DFT results

1. monoclinic ZrO2 (010) surface (P2_1/c, No. 14), t_film = 5.2 Å: PBEsol ionization energy 3.83 eV
2. Ca2SeTe (11-20) surface (R3m, No. 160), t_film = 9.5 Å: HSE06@PBE ionization energy 5.70 eV